Relaxed structures from a DFT study of an adlayer of CH3C on Ir(100)

They can include metastable forms and reference structures, such as a clean host or a free molecule. Learned potentials proposed many of the starting structures, and made any amorphous part.

A slab (C18H27Ir80), relaxed in rev-vdW-DF2 with the first 48 atoms held:
125
Lattice="10.9144 0 0 0 10.9144 0 0 0 25" pbc="T T F"
Ir 0 0 6
Ir 2.729 0 6
Ir 5.457 0 6
Ir 8.186 0 6
Ir 0 2.729 6
Ir 2.729 2.729 6
Ir 5.457 2.729 6
Ir 8.186 2.729 6
Ir 0 5.457 6
Ir 2.729 5.457 6
Ir 5.457 5.457 6
Ir 8.186 5.457 6
Ir 0 8.186 6
Ir 2.729 8.186 6
Ir 5.457 8.186 6
Ir 8.186 8.186 6
Ir 1.364 1.364 7.929
Ir 4.093 1.364 7.929
Ir 6.822 1.364 7.929
Ir 9.55 1.364 7.929
Ir 1.364 4.093 7.929
Ir 4.093 4.093 7.929
Ir 6.822 4.093 7.929
Ir 9.55 4.093 7.929
Ir 1.364 6.822 7.929
Ir 4.093 6.822 7.929
Ir 6.822 6.822 7.929
Ir 9.55 6.822 7.929
Ir 1.364 9.55 7.929
Ir 4.093 9.55 7.929
Ir 6.822 9.55 7.929
Ir 9.55 9.55 7.929
Ir 0 0 9.859
Ir 2.729 0 9.859
Ir 5.457 0 9.859
Ir 8.186 0 9.859
Ir 0 2.729 9.859
Ir 2.729 2.729 9.859
Ir 5.457 2.729 9.859
Ir 8.186 2.729 9.859
Ir 0 5.457 9.859
Ir 2.729 5.457 9.859
Ir 5.457 5.457 9.859
Ir 8.186 5.457 9.859
Ir 0 8.186 9.859
Ir 2.729 8.186 9.859
Ir 5.457 8.186 9.859
Ir 8.186 8.186 9.859
Ir 4.11 4.1 11.73
Ir 1.372 6.804 11.729
Ir 6.813 6.839 11.729
Ir 4.075 9.542 11.729
Ir 1.361 1.349 11.772
Ir 4.093 1.363 11.793
Ir 6.825 1.379 11.775
Ir 9.55 1.365 11.819
Ir 1.371 4.079 11.824
Ir 6.835 4.1 11.824
Ir 9.565 4.092 11.771
Ir 4.093 6.821 11.804
Ir 9.55 6.823 11.793
Ir 1.348 9.544 11.826
Ir 6.815 9.566 11.826
Ir 9.536 9.555 11.775
Ir 2.637 0.025 13.742
Ir 5.547 2.701 13.747
Ir 2.835 2.787 13.724
Ir 5.432 5.43 13.717
Ir 10.888 5.369 13.744
Ir 2.702 5.481 13.715
Ir 8.124 5.568 13.725
Ir 0.061 8.08 13.724
Ir 2.753 8.211 13.714
Ir 5.484 8.16 13.715
Ir 8.212 8.279 13.743
Ir 5.348 10.851 13.725
Ir 8.028 0.209 13.839
Ir 0.156 2.527 13.822
Ir 8.39 2.89 13.822
Ir 10.708 10.762 13.841
C 4.082 4.153 14.799
C 1.432 6.832 14.798
C 6.751 6.809 14.799
C 4.104 9.475 14.799
C 6.443 1.202 14.888
C 9.541 1.371 14.87
C 1.73 1.52 14.878
C 9.39 4.466 14.881
C 9.709 9.175 14.885
C 4.053 4.191 16.314
C 6.702 6.791 16.314
C 1.483 6.852 16.313
C 4.12 9.416 16.313
C 6.333 1.246 16.391
C 9.532 1.439 16.378
C 1.834 1.458 16.38
C 9.44 4.569 16.384
C 9.654 9.055 16.386
H 5.269 1.166 16.672
H 2.893 1.339 16.66
H 8.653 1.976 16.746
H 3.02 4.109 16.689
H 4.477 5.134 16.694
H 9.476 5.634 16.666
H 6.88 5.776 16.703
H 2.46 6.495 16.677
H 5.717 7.124 16.678
H 1.331 7.873 16.7
H 9.639 7.987 16.658
H 3.805 8.421 16.668
H 5.13 9.61 16.708
H 9.527 0.446 16.84
H 1.276 0.608 16.807
H 10.408 1.973 16.76
H 6.709 2.191 16.814
H 4.636 3.366 16.751
H 10.331 4.082 16.812
H 0.711 6.203 16.755
H 7.457 7.46 16.754
H 8.745 9.513 16.811
H 3.432 10.152 16.757
H 6.869 0.41 16.872
H 1.477 2.387 16.858
H 8.546 4.132 16.859
H 10.537 9.505 16.872

A slab (C18H27Ir80), relaxed in rev-vdW-DF2 with the first 48 atoms held:
125
Lattice="10.9144 0 0 0 10.9144 0 0 0 25" pbc="T T F"
Ir 0 0 6
Ir 2.729 0 6
Ir 5.457 0 6
Ir 8.186 0 6
Ir 0 2.729 6
Ir 2.729 2.729 6
Ir 5.457 2.729 6
Ir 8.186 2.729 6
Ir 0 5.457 6
Ir 2.729 5.457 6
Ir 5.457 5.457 6
Ir 8.186 5.457 6
Ir 0 8.186 6
Ir 2.729 8.186 6
Ir 5.457 8.186 6
Ir 8.186 8.186 6
Ir 1.364 1.364 7.929
Ir 4.093 1.364 7.929
Ir 6.822 1.364 7.929
Ir 9.55 1.364 7.929
Ir 1.364 4.093 7.929
Ir 4.093 4.093 7.929
Ir 6.822 4.093 7.929
Ir 9.55 4.093 7.929
Ir 1.364 6.822 7.929
Ir 4.093 6.822 7.929
Ir 6.822 6.822 7.929
Ir 9.55 6.822 7.929
Ir 1.364 9.55 7.929
Ir 4.093 9.55 7.929
Ir 6.822 9.55 7.929
Ir 9.55 9.55 7.929
Ir 0 0 9.859
Ir 2.729 0 9.859
Ir 5.457 0 9.859
Ir 8.186 0 9.859
Ir 0 2.729 9.859
Ir 2.729 2.729 9.859
Ir 5.457 2.729 9.859
Ir 8.186 2.729 9.859
Ir 0 5.457 9.859
Ir 2.729 5.457 9.859
Ir 5.457 5.457 9.859
Ir 8.186 5.457 9.859
Ir 0 8.186 9.859
Ir 2.729 8.186 9.859
Ir 5.457 8.186 9.859
Ir 8.186 8.186 9.859
Ir 4.11 4.102 11.73
Ir 6.817 6.838 11.741
Ir 4.083 9.539 11.73
Ir 1.365 1.354 11.776
Ir 4.102 1.364 11.791
Ir 6.827 1.372 11.767
Ir 9.549 1.372 11.797
Ir 1.378 4.095 11.81
Ir 6.831 4.096 11.813
Ir 9.561 4.089 11.779
Ir 1.358 6.823 11.751
Ir 4.09 6.821 11.8
Ir 9.547 6.824 11.804
Ir 1.36 9.533 11.817
Ir 6.821 9.55 11.818
Ir 9.543 9.554 11.82
Ir 2.698 0.011 13.718
Ir 10.853 0.005 13.708
Ir 5.539 2.707 13.733
Ir 2.828 2.78 13.717
Ir 5.435 5.431 13.714
Ir 10.895 5.386 13.723
Ir 2.707 5.478 13.715
Ir 8.132 5.497 13.711
Ir 2.738 8.207 13.72
Ir 5.457 8.17 13.709
Ir 5.399 10.863 13.706
Ir 8.101 0.162 13.793
Ir 0.137 2.631 13.809
Ir 8.361 2.826 13.826
Ir 0.053 8.117 13.811
Ir 8.152 8.195 13.809
C 9.569 1.299 14.832
C 1.67 1.477 14.832
C 4.083 4.136 14.793
C 1.48 6.846 14.822
C 6.735 6.803 14.806
C 4.108 9.502 14.794
C 6.517 1.229 14.852
C 9.432 4.388 14.86
C 9.569 8.497 15.103
C 9.627 1.264 16.339
C 1.807 1.431 16.336
C 4.05 4.151 16.308
C 1.536 6.815 16.334
C 6.635 6.768 16.318
C 4.142 9.448 16.308
C 6.377 1.257 16.355
C 9.473 4.461 16.367
H 5.305 1.227 16.61
H 2.878 1.367 16.589
H 5.585 6.873 16.633
C 9.576 8.665 16.577
H 9.943 0.274 16.694
H 10.331 1.997 16.743
H 4.64 3.325 16.734
H 3.017 4.053 16.679
H 4.465 5.089 16.707
H 9.419 5.518 16.678
H 7.014 5.817 16.727
H 2.511 6.44 16.683
H 3.782 8.473 16.673
H 5.168 9.587 16.685
H 6.851 0.382 16.832
H 1.305 0.558 16.782
H 8.652 1.48 16.788
H 6.793 2.175 16.803
H 1.417 2.343 16.818
H 8.623 3.933 16.831
H 10.406 4.047 16.782
H 0.76 6.157 16.757
H 7.192 7.593 16.785
H 1.395 7.823 16.756
H 3.505 10.224 16.76
H 10.504 9.134 16.938
H 8.708 9.241 16.936
H 9.523 7.66 17.035

A slab (C20H30Ir80), relaxed in rev-vdW-DF2 with the first 48 atoms held:
130
Lattice="10.9144 0 0 0 10.9144 0 0 0 25" pbc="T T F"
Ir 0 0 6
Ir 2.729 0 6
Ir 5.457 0 6
Ir 8.186 0 6
Ir 0 2.729 6
Ir 2.729 2.729 6
Ir 5.457 2.729 6
Ir 8.186 2.729 6
Ir 0 5.457 6
Ir 2.729 5.457 6
Ir 5.457 5.457 6
Ir 8.186 5.457 6
Ir 0 8.186 6
Ir 2.729 8.186 6
Ir 5.457 8.186 6
Ir 8.186 8.186 6
Ir 1.364 1.364 7.929
Ir 4.093 1.364 7.929
Ir 6.822 1.364 7.929
Ir 9.55 1.364 7.929
Ir 1.364 4.093 7.929
Ir 4.093 4.093 7.929
Ir 6.822 4.093 7.929
Ir 9.55 4.093 7.929
Ir 1.364 6.822 7.929
Ir 4.093 6.822 7.929
Ir 6.822 6.822 7.929
Ir 9.55 6.822 7.929
Ir 1.364 9.55 7.929
Ir 4.093 9.55 7.929
Ir 6.822 9.55 7.929
Ir 9.55 9.55 7.929
Ir 0 0 9.859
Ir 2.729 0 9.859
Ir 5.457 0 9.859
Ir 8.186 0 9.859
Ir 0 2.729 9.859
Ir 2.729 2.729 9.859
Ir 5.457 2.729 9.859
Ir 8.186 2.729 9.859
Ir 0 5.457 9.859
Ir 2.729 5.457 9.859
Ir 5.457 5.457 9.859
Ir 8.186 5.457 9.859
Ir 0 8.186 9.859
Ir 2.729 8.186 9.859
Ir 5.457 8.186 9.859
Ir 8.186 8.186 9.859
Ir 4.102 4.083 11.741
Ir 1.356 6.832 11.741
Ir 1.351 1.368 11.752
Ir 4.1 1.37 11.801
Ir 6.809 1.366 11.809
Ir 9.549 1.387 11.777
Ir 1.361 4.094 11.792
Ir 6.82 4.09 11.808
Ir 9.544 4.075 11.784
Ir 4.097 6.821 11.793
Ir 6.828 6.839 11.784
Ir 9.552 6.824 11.808
Ir 1.357 9.545 11.802
Ir 4.106 9.547 11.752
Ir 6.822 9.527 11.776
Ir 9.562 9.548 11.809
Ir 2.727 0.001 13.683
Ir 0.012 0.117 13.741
Ir 2.736 2.733 13.697
Ir 0.009 5.438 13.687
Ir 2.729 5.458 13.688
Ir 5.449 5.478 13.688
Ir 8.187 5.455 13.705
Ir 2.723 8.183 13.697
Ir 5.441 10.801 13.737
Ir 8.184 10.912 13.674
Ir 0.012 2.757 13.774
Ir 5.417 2.777 13.828
Ir 0.043 8.139 13.827
Ir 5.45 8.162 13.78
Ir 8.259 2.719 13.98
Ir 8.117 8.189 13.978
C 1.535 1.365 14.799
C 3.954 4.089 14.809
C 9.609 4.257 14.85
C 1.505 6.827 14.809
C 3.918 9.552 14.8
C 9.428 1.127 14.874
C 6.764 6.654 14.851
C 6.933 9.773 14.869
C 6.744 2.664 15.205
C 9.63 8.25 15.204
C 1.684 1.372 16.305
C 3.794 4.122 16.314
C 1.664 6.794 16.314
C 3.768 9.548 16.306
C 9.534 1.008 16.369
C 9.711 4.384 16.354
C 6.664 6.528 16.355
C 6.829 9.897 16.364
H 10.09 0.101 16.646
H 2.755 1.397 16.559
H 2.742 4.312 16.573
H 2.716 6.604 16.574
H 2.696 9.524 16.558
H 6.274 10.806 16.639
C 6.613 2.665 16.682
H 10.719 4.113 16.714
H 9.517 5.423 16.658
H 6.854 5.488 16.658
H 5.658 6.803 16.716
C 9.761 8.25 16.681
H 1.259 0.471 16.773
H 8.539 0.926 16.82
H 10.043 1.863 16.832
H 1.216 2.256 16.77
H 4.068 3.163 16.775
H 4.399 4.916 16.783
H 1.058 6.002 16.783
H 1.391 7.754 16.774
H 4.234 8.664 16.773
H 6.32 9.045 16.832
H 7.825 9.981 16.814
H 4.193 10.45 16.773
H 8.985 3.757 16.889
H 7.394 7.152 16.889
H 5.827 1.969 17.015
H 6.293 3.67 17.002
H 10.077 7.245 17.003
H 10.549 8.944 17.013
H 7.543 2.432 17.215
H 8.831 8.488 17.213

A slab (C20H30Ir80), relaxed in rev-vdW-DF2 with the first 48 atoms held:
130
Lattice="10.9144 0 0 0 10.9144 0 0 0 25" pbc="T T F"
Ir 0 0 6
Ir 2.729 0 6
Ir 5.457 0 6
Ir 8.186 0 6
Ir 0 2.729 6
Ir 2.729 2.729 6
Ir 5.457 2.729 6
Ir 8.186 2.729 6
Ir 0 5.457 6
Ir 2.729 5.457 6
Ir 5.457 5.457 6
Ir 8.186 5.457 6
Ir 0 8.186 6
Ir 2.729 8.186 6
Ir 5.457 8.186 6
Ir 8.186 8.186 6
Ir 1.364 1.364 7.929
Ir 4.093 1.364 7.929
Ir 6.822 1.364 7.929
Ir 9.55 1.364 7.929
Ir 1.364 4.093 7.929
Ir 4.093 4.093 7.929
Ir 6.822 4.093 7.929
Ir 9.55 4.093 7.929
Ir 1.364 6.822 7.929
Ir 4.093 6.822 7.929
Ir 6.822 6.822 7.929
Ir 9.55 6.822 7.929
Ir 1.364 9.55 7.929
Ir 4.093 9.55 7.929
Ir 6.822 9.55 7.929
Ir 9.55 9.55 7.929
Ir 0 0 9.859
Ir 2.729 0 9.859
Ir 5.457 0 9.859
Ir 8.186 0 9.859
Ir 0 2.729 9.859
Ir 2.729 2.729 9.859
Ir 5.457 2.729 9.859
Ir 8.186 2.729 9.859
Ir 0 5.457 9.859
Ir 2.729 5.457 9.859
Ir 5.457 5.457 9.859
Ir 8.186 5.457 9.859
Ir 0 8.186 9.859
Ir 2.729 8.186 9.859
Ir 5.457 8.186 9.859
Ir 8.186 8.186 9.859
Ir 4.094 4.09 11.705
Ir 1.382 6.809 11.714
Ir 1.347 1.362 11.758
Ir 4.09 1.357 11.793
Ir 6.824 1.375 11.773
Ir 9.539 1.358 11.816
Ir 1.361 4.085 11.807
Ir 6.828 4.095 11.806
Ir 9.554 4.088 11.764
Ir 4.102 6.825 11.813
Ir 6.821 6.845 11.752
Ir 9.552 6.828 11.804
Ir 1.367 9.549 11.81
Ir 4.101 9.543 11.764
Ir 6.824 9.571 11.814
Ir 9.557 9.55 11.768
Ir 5.503 2.68 13.69
Ir 2.809 2.792 13.711
Ir 5.39 5.37 13.702
Ir 10.882 5.382 13.735
Ir 2.694 5.494 13.698
Ir 0.127 8.071 13.721
Ir 2.828 8.232 13.733
Ir 2.628 0.057 13.754
Ir 0.129 2.545 13.818
Ir 8.375 2.898 13.831
Ir 8.123 5.587 13.751
Ir 5.645 8.06 13.833
Ir 8.329 8.388 13.814
Ir 10.72 10.783 13.823
Ir 7.976 0.231 13.901
Ir 5.341 10.748 13.916
C 4.006 4.19 14.81
C 1.369 6.706 14.81
C 6.366 1.345 14.924
C 9.534 1.39 14.879
C 1.701 1.557 14.893
C 9.402 4.471 14.893
C 6.605 6.454 14.906
C 6.831 9.478 14.897
C 3.715 9.695 14.921
C 9.935 9.175 14.95
C 3.967 4.281 16.319
C 1.433 6.613 16.319
C 9.587 1.42 16.387
C 1.787 1.518 16.395
C 6.241 1.641 16.398
C 9.502 4.586 16.392
C 6.622 6.313 16.404
C 10.017 9.068 16.445
C 6.918 9.462 16.401
C 3.605 9.566 16.418
H 5.167 1.699 16.64
H 6.694 2.615 16.645
H 3.984 5.334 16.637
H 1.534 5.562 16.631
H 2.847 1.465 16.692
H 3.05 3.827 16.723
H 6.568 5.241 16.656
H 9.472 5.654 16.663
H 2.299 7.16 16.723
H 2.539 9.496 16.693
H 1.284 0.638 16.824
H 10.124 0.555 16.787
H 8.585 1.433 16.835
H 10.113 2.304 16.756
H 4.824 3.783 16.791
H 10.453 4.192 16.784
H 0.53 7.012 16.8
H 9.726 8.052 16.762
H 7.365 8.533 16.761
H 4.101 8.656 16.795
H 0.14 9.245 16.777
H 7.56 10.271 16.765
H 1.352 2.419 16.859
H 8.671 4.083 16.914
H 7.547 6.695 16.862
H 5.764 6.816 16.881
H 5.94 9.574 16.882
H 4.027 10.438 16.946
H 9.369 9.765 16.985
H 6.672 0.889 17.069

A slab (C20H30Ir80), relaxed in rev-vdW-DF2 with the first 48 atoms held:
130
Lattice="10.9144 0 0 0 10.9144 0 0 0 25" pbc="T T F"
Ir 0 0 6
Ir 2.729 0 6
Ir 5.457 0 6
Ir 8.186 0 6
Ir 0 2.729 6
Ir 2.729 2.729 6
Ir 5.457 2.729 6
Ir 8.186 2.729 6
Ir 0 5.457 6
Ir 2.729 5.457 6
Ir 5.457 5.457 6
Ir 8.186 5.457 6
Ir 0 8.186 6
Ir 2.729 8.186 6
Ir 5.457 8.186 6
Ir 8.186 8.186 6
Ir 1.364 1.364 7.929
Ir 4.093 1.364 7.929
Ir 6.822 1.364 7.929
Ir 9.55 1.364 7.929
Ir 1.364 4.093 7.929
Ir 4.093 4.093 7.929
Ir 6.822 4.093 7.929
Ir 9.55 4.093 7.929
Ir 1.364 6.822 7.929
Ir 4.093 6.822 7.929
Ir 6.822 6.822 7.929
Ir 9.55 6.822 7.929
Ir 1.364 9.55 7.929
Ir 4.093 9.55 7.929
Ir 6.822 9.55 7.929
Ir 9.55 9.55 7.929
Ir 0 0 9.859
Ir 2.729 0 9.859
Ir 5.457 0 9.859
Ir 8.186 0 9.859
Ir 0 2.729 9.859
Ir 2.729 2.729 9.859
Ir 5.457 2.729 9.859
Ir 8.186 2.729 9.859
Ir 0 5.457 9.859
Ir 2.729 5.457 9.859
Ir 5.457 5.457 9.859
Ir 8.186 5.457 9.859
Ir 0 8.186 9.859
Ir 2.729 8.186 9.859
Ir 5.457 8.186 9.859
Ir 8.186 8.186 9.859
Ir 4.096 4.085 11.724
Ir 1.388 6.803 11.713
Ir 1.341 1.362 11.761
Ir 4.086 1.365 11.803
Ir 6.813 1.381 11.815
Ir 9.547 1.361 11.794
Ir 1.357 4.082 11.799
Ir 6.812 4.096 11.803
Ir 9.546 4.084 11.753
Ir 4.104 6.827 11.808
Ir 6.822 6.846 11.756
Ir 9.557 6.816 11.799
Ir 1.375 9.54 11.803
Ir 9.555 9.547 11.777
Ir 4.119 9.552 11.787
Ir 6.815 9.56 11.794
Ir 2.628 0.037 13.744
Ir 8.097 0.104 13.734
Ir 2.732 2.776 13.696
Ir 5.412 5.414 13.692
Ir 10.886 5.373 13.723
Ir 2.697 5.486 13.693
Ir 8.136 5.544 13.73
Ir 0.138 8.056 13.718
Ir 2.833 8.226 13.72
Ir 0.065 2.552 13.816
Ir 5.42 2.734 13.812
Ir 8.328 2.834 13.778
Ir 5.646 8.108 13.82
Ir 8.33 8.331 13.815
Ir 10.775 10.775 13.832
Ir 5.371 10.793 13.98
C 9.434 1.342 14.841
C 4.049 4.191 14.802
C 1.35 6.673 14.809
C 1.621 1.515 14.875
C 9.425 4.388 14.855
C 6.659 6.513 14.881
C 9.947 9.161 14.938
C 6.874 9.566 14.875
C 3.716 9.67 14.923
C 5.542 1.413 15.187
C 9.377 1.39 16.348
C 3.994 4.338 16.307
C 1.4 6.574 16.318
C 1.644 1.49 16.381
C 9.492 4.521 16.357
C 6.673 6.387 16.382
C 10.033 9.045 16.432
C 3.568 9.524 16.415
C 6.957 9.534 16.379
H 6.639 5.318 16.648
H 3.816 5.389 16.577
H 1.522 5.524 16.624
H 9.471 5.593 16.613
H 2.677 1.354 16.734
H 8.339 1.519 16.691
C 5.603 1.571 16.661
H 2.245 7.142 16.737
H 9.765 8.019 16.738
H 7.534 8.681 16.743
H 2.497 9.436 16.663
H 9.779 0.484 16.811
H 1.052 0.659 16.793
H 9.959 2.222 16.753
H 1.259 2.43 16.812
H 3.182 3.738 16.751
H 4.938 4.043 16.785
H 10.425 4.116 16.78
H 7.589 6.793 16.836
H 0.482 6.946 16.79
H 5.805 6.882 16.849
H 4.066 8.616 16.794
H 0.152 9.243 16.764
H 5.963 9.468 16.839
H 7.446 10.441 16.759
H 6.29 2.384 16.949
H 8.638 4.04 16.862
H 4.601 1.869 17.013
H 9.367 9.714 16.983
H 3.964 10.389 16.97
H 5.881 0.657 17.196

A slab (C20H30Ir80), relaxed in rev-vdW-DF2 with the first 48 atoms held:
130
Lattice="10.9144 0 0 0 10.9144 0 0 0 25" pbc="T T F"
Ir 0 0 6
Ir 2.729 0 6
Ir 5.457 0 6
Ir 8.186 0 6
Ir 0 2.729 6
Ir 2.729 2.729 6
Ir 5.457 2.729 6
Ir 8.186 2.729 6
Ir 0 5.457 6
Ir 2.729 5.457 6
Ir 5.457 5.457 6
Ir 8.186 5.457 6
Ir 0 8.186 6
Ir 2.729 8.186 6
Ir 5.457 8.186 6
Ir 8.186 8.186 6
Ir 1.364 1.364 7.929
Ir 4.093 1.364 7.929
Ir 6.822 1.364 7.929
Ir 9.55 1.364 7.929
Ir 1.364 4.093 7.929
Ir 4.093 4.093 7.929
Ir 6.822 4.093 7.929
Ir 9.55 4.093 7.929
Ir 1.364 6.822 7.929
Ir 4.093 6.822 7.929
Ir 6.822 6.822 7.929
Ir 9.55 6.822 7.929
Ir 1.364 9.55 7.929
Ir 4.093 9.55 7.929
Ir 6.822 9.55 7.929
Ir 9.55 9.55 7.929
Ir 0 0 9.859
Ir 2.729 0 9.859
Ir 5.457 0 9.859
Ir 8.186 0 9.859
Ir 0 2.729 9.859
Ir 2.729 2.729 9.859
Ir 5.457 2.729 9.859
Ir 8.186 2.729 9.859
Ir 0 5.457 9.859
Ir 2.729 5.457 9.859
Ir 5.457 5.457 9.859
Ir 8.186 5.457 9.859
Ir 0 8.186 9.859
Ir 2.729 8.186 9.859
Ir 5.457 8.186 9.859
Ir 8.186 8.186 9.859
Ir 4.11 4.117 11.722
Ir 6.828 6.827 11.729
Ir 4.066 9.546 11.745
Ir 1.368 1.359 11.781
Ir 4.099 1.367 11.785
Ir 6.827 1.367 11.75
Ir 9.547 1.371 11.786
Ir 1.375 4.096 11.809
Ir 6.838 4.091 11.797
Ir 9.565 4.086 11.78
Ir 1.364 6.833 11.825
Ir 4.083 6.822 11.802
Ir 9.553 6.809 11.812
Ir 1.352 9.542 11.782
Ir 6.813 9.543 11.799
Ir 9.527 9.543 11.807
Ir 5.544 2.707 13.716
Ir 2.861 2.788 13.694
Ir 5.455 5.44 13.684
Ir 8.152 5.467 13.697
Ir 5.46 8.155 13.68
Ir 5.372 10.877 13.709
Ir 10.8 10.869 13.703
Ir 2.586 0.08 13.828
Ir 8.068 0.147 13.775
Ir 0.148 2.584 13.824
Ir 8.365 2.797 13.822
Ir 2.759 5.466 13.792
Ir 0.024 8.205 13.847
Ir 8.122 8.155 13.816
Ir 2.756 8.338 13.78
Ir 10.871 5.354 13.854
C 6.525 1.242 14.849
C 9.564 1.246 14.836
C 4.22 4.106 14.805
C 6.697 6.805 14.808
C 4.333 9.434 14.844
C 1.747 1.711 14.93
C 9.338 4.351 14.918
C 1.341 9.512 14.855
C 1.372 5.711 15.129
C 9.499 8.197 15.153
C 9.532 1.15 16.343
C 4.356 4.121 16.313
C 6.528 6.751 16.311
C 4.472 9.432 16.347
C 6.39 1.293 16.352
C 1.863 1.757 16.424
C 9.322 4.323 16.422
C 1.337 9.541 16.362
H 5.319 1.297 16.609
H 5.417 4.049 16.599
C 1.435 5.874 16.602
H 5.468 6.597 16.56
C 9.399 8.146 16.631
H 5.542 9.393 16.602
H 9.403 0.1 16.654
H 2.904 1.536 16.718
H 3.966 5.055 16.745
H 0.41 9.988 16.748
H 6.851 0.42 16.844
H 10.444 1.532 16.809
H 8.704 1.719 16.773
H 6.821 2.209 16.788
H 1.605 2.761 16.801
H 3.829 3.287 16.794
H 10.127 3.695 16.831
H 8.362 3.944 16.813
H 9.472 5.337 16.823
H 7.095 5.922 16.764
H 6.836 7.689 16.795
H 1.421 8.522 16.768
H 3.981 8.559 16.809
H 2.172 10.115 16.771
H 4.07 10.345 16.815
H 1.234 1.031 16.948
H 2.314 6.457 16.919
H 8.914 7.201 16.916
H 0.524 6.331 17.015
H 8.741 8.951 17.002
H 1.527 4.869 17.054
H 10.361 8.207 17.151

A slab (C24H36Ir80), relaxed in rev-vdW-DF2 with the first 48 atoms held:
140
Lattice="10.9144 0 0 0 10.9144 0 0 0 25" pbc="T T F"
Ir 0 0 6
Ir 2.729 0 6
Ir 5.457 0 6
Ir 8.186 0 6
Ir 0 2.729 6
Ir 2.729 2.729 6
Ir 5.457 2.729 6
Ir 8.186 2.729 6
Ir 0 5.457 6
Ir 2.729 5.457 6
Ir 5.457 5.457 6
Ir 8.186 5.457 6
Ir 0 8.186 6
Ir 2.729 8.186 6
Ir 5.457 8.186 6
Ir 8.186 8.186 6
Ir 1.364 1.364 7.929
Ir 4.093 1.364 7.929
Ir 6.822 1.364 7.929
Ir 9.55 1.364 7.929
Ir 1.364 4.093 7.929
Ir 4.093 4.093 7.929
Ir 6.822 4.093 7.929
Ir 9.55 4.093 7.929
Ir 1.364 6.822 7.929
Ir 4.093 6.822 7.929
Ir 6.822 6.822 7.929
Ir 9.55 6.822 7.929
Ir 1.364 9.55 7.929
Ir 4.093 9.55 7.929
Ir 6.822 9.55 7.929
Ir 9.55 9.55 7.929
Ir 0 0 9.859
Ir 2.729 0 9.859
Ir 5.457 0 9.859
Ir 8.186 0 9.859
Ir 0 2.729 9.859
Ir 2.729 2.729 9.859
Ir 5.457 2.729 9.859
Ir 8.186 2.729 9.859
Ir 0 5.457 9.859
Ir 2.729 5.457 9.859
Ir 5.457 5.457 9.859
Ir 8.186 5.457 9.859
Ir 0 8.186 9.859
Ir 2.729 8.186 9.859
Ir 5.457 8.186 9.859
Ir 8.186 8.186 9.859
Ir 1.4 1.363 11.77
Ir 4.063 1.365 11.766
Ir 6.82 1.362 11.797
Ir 9.547 1.364 11.785
Ir 1.371 4.093 11.793
Ir 4.089 4.093 11.787
Ir 6.85 4.093 11.762
Ir 9.511 4.093 11.767
Ir 1.4 6.822 11.77
Ir 4.063 6.821 11.766
Ir 6.82 6.823 11.797
Ir 9.547 6.822 11.785
Ir 6.852 9.55 11.792
Ir 1.369 9.55 11.799
Ir 4.086 9.55 11.777
Ir 9.527 9.55 11.758
Ir 0.005 0.003 13.662
Ir 5.431 0.023 13.723
Ir 5.453 2.733 13.658
Ir 10.907 2.733 13.658
Ir 5.452 5.453 13.659
Ir 10.906 5.453 13.659
Ir 0.005 8.183 13.662
Ir 5.431 8.163 13.723
Ir 8.235 8.208 13.849
Ir 8.235 10.891 13.85
Ir 2.705 0.045 13.937
Ir 8.176 2.779 13.933
Ir 8.175 5.405 13.932
Ir 2.705 8.141 13.937
Ir 2.725 2.686 13.956
Ir 2.724 5.5 13.956
C 1.18 1.375 14.847
C 1.179 6.812 14.847
C 9.62 9.549 14.824
C 4.3 1.415 14.868
C 6.652 4.092 14.854
C 9.762 4.092 14.85
C 4.299 6.77 14.869
C 5.808 9.55 15.042
C 8.178 1.326 15.213
C 8.176 6.859 15.213
C 2.59 9.55 15.247
C 2.719 4.093 15.27
C 1.064 1.394 16.347
C 9.962 4.089 16.343
C 1.062 6.798 16.347
C 9.633 9.546 16.328
C 4.507 1.371 16.358
C 6.527 4.09 16.356
C 4.505 6.815 16.359
C 5.904 9.549 16.518
H 5.583 1.333 16.573
H 0.123 4.108 16.569
H 5.58 6.855 16.576
H 0.485 0.544 16.72
C 8.254 1.308 16.693
H 0.557 2.298 16.695
H 5.985 3.207 16.708
H 5.974 4.967 16.709
H 0.536 5.905 16.697
C 8.248 6.875 16.693
H 0.501 7.662 16.717
H 10.122 8.657 16.738
C 2.306 9.551 16.701
H 8.615 9.559 16.736
H 10.147 10.418 16.744
H 4.074 0.477 16.817
H 2.041 1.346 16.844
H 9.552 3.202 16.831
C 2.78 4.093 16.752
H 9.518 4.954 16.841
H 2.039 6.828 16.845
H 4.068 7.707 16.817
H 1.213 9.561 16.828
H 4.098 2.232 16.888
H 7.504 4.096 16.859
H 4.096 5.952 16.888
H 6.398 8.657 16.914
H 4.883 9.543 16.931
H 6.39 10.443 16.916
H 9.316 1.347 16.985
H 3.842 4.094 17.049
H 9.308 6.805 16.988
H 7.86 0.39 17.142
H 7.878 7.802 17.142
H 7.755 2.167 17.155
H 2.326 3.204 17.201
H 2.323 4.98 17.201
H 7.725 6.028 17.153
H 2.67 8.659 17.223
H 2.685 10.437 17.224
